{"compound": "quartz (silicon(IV) oxide)", "space_group": "#154", "system": "Pt_i center, +1 charge state, S = 1/2, symmetry close to C2", "method": "HSE06", "total oxygen spin population [electrons]": 0.21, "total platinum spin population [electrons]": 0.79, "total silicon spin population [electrons]": 0.00}